Computed values

1. Pb₄SnTe₅ in R3̄m, no. 166, (0001) plane strained biaxially by -1%: r2SCAN+rVV10 energy relative to the unstrained cell 1.459 meV/atom, mean in-plane stress, positive in tension -0.682 GPa
2. Cu₂O in Pn3̄m, no. 224, (110) plane strained biaxially by +3%, remaining dimensions unchanged: rigid-ion Morse (force field) energy relative to the unstrained cell 15.30 meV/atom, mean in-plane stress, positive in tension 5.811 GPa
3. Pb3MgSe2Te2 in R3m, +2% biaxial strain in the (10-10) plane: DFT-LDA energy relative to the unstrained cell 5.591 meV/atom, mean in-plane stress, positive in tension 1.581 GPa
4. fergusonite LuTaO₄ in C2/c, no. 15, (001) plane strained biaxially by -2.4%: r2SCAN+SOC energy relative to the unstrained cell 12.14 meV/atom, mean in-plane stress, positive in tension -7.126 GPa
5. YSc₅WO₁₂ in P1, no. 1, (001) plane strained biaxially by -1%: GGA-PBEsol energy relative to the unstrained cell 2.137 meV/atom, mean in-plane stress, positive in tension -2.998 GPa
6. scrutinyite-type SnO₂, (001) plane strained biaxially by +2.4%: r²SCAN energy relative to the unstrained cell 13.33 meV/atom, mean in-plane stress, positive in tension 7.230 GPa
7. wurtzite GaAs in P63mc, +2.25% shear strain between [0001] and [11-20]: r²SCAN energy relative to the unstrained cell 1.382 meV/atom, shear stress 0.865 GPa
8. Li2Ta2SeS3 in P3m1, -0.75% uniaxial strain along [1-100]: GGA-PBEsol energy relative to the unstrained cell 0.521 meV/atom, uniaxial stress, positive in tension -1.412 GPa
9. In4AsPBi2 in I-4, +0.75% biaxial strain in the (001) plane: GGA-PBEsol energy relative to the unstrained cell 0.636 meV/atom, mean in-plane stress, positive in tension 0.424 GPa
10. GeSb2Te4 in R3m, +3% uniaxial strain along [11-20], other dimensions held: rVV10 energy relative to the unstrained cell 5.520 meV/atom, uniaxial stress, positive in tension 1.719 GPa
11. ScInAl₂N₄ in P4̄m2, no. 115, (100) plane strained biaxially by -2.4%: GGA-PBEsol energy relative to the unstrained cell 15.10 meV/atom, mean in-plane stress, positive in tension -7.906 GPa
12. AlAs, +1.5% [110] uniaxial strain: GFN1-xTB (tight binding) energy relative to the unstrained cell 1.087 meV/atom, uniaxial stress, positive in tension 1.072 GPa
13. ScZrRuPt in F4̄3m, no. 216, (001) plane strained biaxially by +2%: PET-OMat-S (machine-learned potential) energy relative to the unstrained cell 2.649 meV/atom, mean in-plane stress, positive in tension 1.841 GPa
14. cubic RbMgCl₃, (110) plane strained biaxially by -0.5%: PET-OMAD-S+D3(BJ) (machine-learned potential) energy relative to the unstrained cell 0.279 meV/atom, mean in-plane stress, positive in tension -0.386 GPa
15. CaMgTe₂ in R3̄m, no. 166, (0001) plane strained biaxially by -3.6%: GGA-PBEsol energy relative to the unstrained cell 20.58 meV/atom, mean in-plane stress, positive in tension -3.381 GPa
16. Hg5SSeTe3 in R3m, +2% uniaxial strain along [0001]: SevenNet-l3i5 (machine-learned potential) energy relative to the unstrained cell 2.047 meV/atom, uniaxial stress, positive in tension 0.985 GPa
17. Ga5Al2P3Sb4 in R3m, +3% biaxial strain in the (0001) plane, other dimensions held: GGA-PBEsol energy relative to the unstrained cell 19.64 meV/atom, mean in-plane stress, positive in tension 3.930 GPa
18. Ga₂AlInAs₃Sb in Cm, no. 8, (100) plane strained biaxially by -1%: PET-OMat-S (machine-learned potential) energy relative to the unstrained cell 1.991 meV/atom, mean in-plane stress, positive in tension -1.242 GPa
19. Pb₂SnS₃ in Immm, no. 71, (010) plane strained biaxially by +1.5%: GGA-PBEsol energy relative to the unstrained cell 5.370 meV/atom, mean in-plane stress, positive in tension 2.204 GPa
20. InAl₄PAs₄ in R3m, no. 160, -1.5% [0001] uniaxial strain: SevenNet-l3i5 (machine-learned potential) energy relative to the unstrained cell 1.680 meV/atom, uniaxial stress, positive in tension -1.489 GPa
21. LiF, (110) plane strained biaxially by +1.6%, remaining dimensions unchanged: DFT-LDA energy relative to the unstrained cell 1.621 meV/atom, mean in-plane stress, positive in tension 3.159 GPa
22. NbTi₃Sb₂P₂ in P3m1, no. 156, -1.5% [0001] uniaxial strain: PET-OMat-S (machine-learned potential) energy relative to the unstrained cell 1.507 meV/atom, uniaxial stress, positive in tension -1.760 GPa
23. Cs2TlVSe4 in I-42m, -2.25% uniaxial strain along [110]: r²SCAN energy relative to the unstrained cell 0.162 meV/atom, uniaxial stress, positive in tension -0.064 GPa
24. Ge₂As₂Te₅ in P3̄m1, no. 164, under uniaxial strain of -2.25% in the [112̄0] direction, other dimensions fixed: r2SCAN+rVV10 energy relative to the unstrained cell 4.572 meV/atom, uniaxial stress, positive in tension -2.420 GPa
25. Ca₂AuBi in Fm3̄m, no. 225, (001) plane strained biaxially by -2.25%, remaining dimensions unchanged: r2SCANh energy relative to the unstrained cell 10.86 meV/atom, mean in-plane stress, positive in tension -2.974 GPa
26. GaB₃Sb₂As₂ in Cm, no. 8, -1% [010] uniaxial strain: PET-OMAD-S (machine-learned potential) energy relative to the unstrained cell 0.732 meV/atom, uniaxial stress, positive in tension -1.408 GPa
27. ordered PtS₀.₅Se₀.₅ in P4̄m2, no. 115, -2% [110] uniaxial strain: r²SCAN energy relative to the unstrained cell 0.861 meV/atom, uniaxial stress, positive in tension -0.665 GPa
28. ordered Ba₀.₅Sr₀.₅O₂ in Cmmm, no. 65, (100) plane strained biaxially by -1%: DFT-LDA energy relative to the unstrained cell 1.909 meV/atom, mean in-plane stress, positive in tension -2.206 GPa
29. MgCd2Zn2O5 in R3m, -2% biaxial strain in the (10-10) plane: r2SCAN+rVV10 energy relative to the unstrained cell 5.501 meV/atom, mean in-plane stress, positive in tension -3.257 GPa
30. Cu₂AlBSe₄ in I4̄, no. 82, under uniaxial strain of +3% in the [001] direction, other dimensions fixed: r²SCAN energy relative to the unstrained cell 6.382 meV/atom, uniaxial stress, positive in tension 3.494 GPa
31. ordered Mg₀.₅Zn₀.₅O in P3m1, no. 156, under uniaxial strain of +4.5% in the [0001] direction, other dimensions fixed: r²SCAN energy relative to the unstrained cell 13.51 meV/atom, uniaxial stress, positive in tension 8.343 GPa
32. CdSnAs2 in P-4m2, +1.2% biaxial strain in the (001) plane: GGA-PBEsol energy relative to the unstrained cell 1.525 meV/atom, mean in-plane stress, positive in tension 0.770 GPa